Simulation summary

Q: What does r2SCAN+rVV10 give for a ferroelectric Pca2_1 Hf₀.₅Zr₀.₅O₂(111) film sandwiched between Ru(0001) electrodes under short-circuit conditions (6 cation planes thick, ordered alloy, hcp Ru strained to fit the film, abrupt single-domain model, polarization counted from cubic fluorite, with 1/2 O removed for each outermost cation at its top interface, polarized toward the top interface, at the interface that the polarization points toward) (remark: not checked against measurements)?
A: The areal density of Hf(film)–Ru(electrode) contacts is 17.7 per nm², the shortest contact distance between film Hf and electrode Ru atoms is 2.68 angstrom and the average contact length d_avg from hafnium in the film to ruthenium in the electrode is 3.16 angstrom.